DFT results

MACE-MPA-0 (machine-learned potential) predicts that AgAlO$_{8}$Te$_{2}$ in C2/m, no. 12 has a lowest q = 0 optical phonon frequency ν$_{opt}$ (minus sign if imaginary) of 41.32 cm⁻¹.
SevenNet-l3i5 (machine-learned potential) predicts that Ba2ZrSnO6 in Fm-3m (remark: doubtful: the cell and its end members may not have kept one structure) has a ΔE$_{mix}$ vs. I4/mcm BaZrO$_{3}$ and I4/mcm BaSnO$_{3}$ of -26.43 meV/atom.
PET-OMat-S (machine-learned potential) gives ordered Fe$_{2}$As$_{0.5}$P$_{0.5}$ in Imma, no. 74 (remark: not the ground state) a volume of 12.0 Å^3/atom.
HSE06 hybrid DFT gives Cu$_{3}$Ru in Pm$\bar{3}$m, no. 221 a computed bandgap of 0.00 eV.
r2SCAN meta-GGA predicts that AgInTe$_{2}$ in P$\bar{4}$m2, no. 115 has a Hill shear modulus of 14.17 GPa, a VRH Young's modulus of 38.23 GPa, an elastic stiffness c11 of 66.30 GPa, an elastic stiffness c12 of 24.46 GPa and an elastic stiffness c13 of 36.16 GPa.
TPSS predicts that Al$_{2}$ScSi in I$\bar{4}$m2, no. 119 has a N(E) within ~0.2 eV of E$_{F}$ of 0.340 states/eV per atom and an average electron speed at the Fermi level of 6.364 10⁵ m/s.
MS2 gives Al$_{5}$CuTi$_{2}$ in Cmmm, no. 65 a N(E) within ~0.2 eV of E$_{F}$ of 0.329 states/eV per atom.
DFT (PBEsol) predicts that Br$_{4}$CdI$_{2}$InTl in C2, no. 5 has a volume of 35.7 Å^3/atom.
r2SCAN meta-GGA predicts that BaLa$_{2}$O$_{6}$Ti in C2/m, no. 12 has a directionally averaged hole effective mass (harmonic mean) of 1.779 mₑ.
DFT (PBEsol) gives Ge$_{3}$Se$_{2}$SnTe$_{2}$ in Cm, no. 8 an E$_{form}$ of -0.21 eV/atom.
r2SCAN meta-GGA predicts that ordered Mo$_{1.5}$W$_{0.5}$N in Pmm2, no. 25 (+2% axial strain along [001] at fixed cross-section) has a computed bandgap of 0.00 eV.
optPBE-vdW predicts that Au$_{2}$GeTe$_{4}$Zn in I$\bar{4}$, no. 82 has a volume of 31.4 Å^3/atom.
DFT (PBEsol) gives F$_{6}$SrV in R$\bar{3}$m, no. 166 (biaxially strained by +2% in the (11$\bar{2}$0) plane) a maximum atom-resolved spin moment of 0.811 μB, an E$_{strained}$ − E$_{unstrained}$ of 1.516 meV/atom and an avg. in-plane stress (+ = tension) of 0.904 GPa.
DFT (PBEsol) predicts that HfPdZn2 in F-43m has a N(E) within ~0.2 eV of E$_{F}$ of 0.402 states/eV per atom, an average electron speed at the Fermi level of 4.771 10⁵ m/s, a Hill shear modulus of 26.64 GPa, a VRH Young's modulus of 75.27 GPa, an elastic stiffness c11 of 152.5 GPa and an elastic stiffness c12 of 139.0 GPa.
HSE06 hybrid DFT predicts that Sr2SiF8 in C2/m (+2% uniaxial strain along [001]) has a unit-cell parameter a of 9.658 Å, a cell parameter along the b axis of 7.396 Å, a c of 4.752 Å, a density ρ of 3.698 g/cm^3, an average nearest-neighbor distance of 1.936 Å and a minimum distance from Si to its nearest neighbors of 1.656 Å.
r2SCAN meta-GGA predicts that ordered Mg$_{0.2}$Hg$_{0.8}$S in R3m, no. 160 (remark: doubtful: the gap is so narrow that the bands may be inverted) has a directionally averaged hole effective mass (harmonic mean) of 0.109 mₑ.
HSE06 hybrid DFT predicts that CaScSe$_{2}$ in R$\bar{3}$m, no. 166 (lattice parameters set to CaYSe$_{2}$ values) has a N(E) within ~0.2 eV of E$_{F}$ of 0.444 states/eV per atom and an average electron speed at the Fermi level of 5.045 10⁵ m/s.
PET-MAD-S 1.6 (machine-learned potential) predicts that Pt4Si in I4/m has a volume of 15.3 Å^3/atom.
r2SCAN+D3(BJ) gives At$_{2}$HLa in P6$_{3}$/mmc, no. 194 a directionally averaged hole effective mass (harmonic mean) of 1.544 mₑ.
PET-MAD-S 1.6 (machine-learned potential) predicts that YAgTe2 in P-421m has a κ$_{l}$,avg (300 K) of 1.566 W m-1 K-1, an in-plane (⊥ c) lattice thermal conductivity at 300 K of 1.581 W m-1 K-1, a c-axis κ$_{lat}$ at 300 K of 1.535 W m-1 K-1 and an isotopically pure lattice thermal conductivity κ$_{pure}$ at 300 K, averaged over x, y and z of 1.571 W m-1 K-1.
DD-PBE0 gives BiInO$_{6}$SbSc in R3, no. 146 (under 6 GPa) a computed bandgap of 4.02 eV.
PBE0 predicts that CdMg$_{2}$O$_{8}$Sn$_{2}$Zn in Imm2, no. 44 has a lowest q = 0 optical phonon frequency ν$_{opt}$ (minus sign if imaginary) of 120.6 cm⁻¹.
r2SCAN meta-GGA gives O$_{8}$Zn$_{2}$Zr$_{3}$ in C2/m, no. 12 (remark: without LO-TO splitting) a highest-frequency Γ mode without LO–TO splitting of 668 cm⁻¹.
DFT (PBEsol) predicts that ordered MgS$_{0.8}$Se$_{0.2}$ in R3m, no. 160 has a volume of 23.2 Å^3/atom.
HISS gives Co$_{2}$HfSi$_{2}$ in I4/mmm, no. 139 (+3.6% shear deformation between [100] and [001]) a computed bandgap of 0.00 eV.
BEEF-vdW predicts that HfZrPt2S8 in C2/m (remark: doubtful: it relaxed to a cell whose proportions differ from the given one's by over 8%) has a volume of 22.9 Å^3/atom.
HSE06 hybrid DFT predicts that Cd$_{3}$Se$_{2}$Te$_{3}$Zn$_{2}$ in Imm2, no. 44 (biaxially strained by -2% in the (010) plane) has a volume of 29.4 Å^3/atom.
AM05 gives wurtzite AlP in P63mc (+1.6% biaxial strain in the (0001) plane) a volume of 20.9 Å^3/atom.
r2SCAN meta-GGA predicts that Ag2HgSiS2Se2 in Fmm2 has an E$_{form}$ of -0.37 eV/atom.
optB86b-vdW predicts that CaAgPtGe2 in I-4m2 has a N(E) within ~0.2 eV of E$_{F}$ of 0.450 states/eV per atom.
r2SCAN meta-GGA gives anti-CdI2-type OTi$_{2}$ in P$\bar{3}$m1, no. 164 (uniaxial strain ε = -1% along [1$\bar{1}$00]) an average lateral strain of 0.248 %.
evGW0@r2SCAN gives AgAlCd$_{2}$Se$_{4}$ in I$\bar{4}$, no. 82 (under 2 GPa) a computed bandgap of 1.98 eV.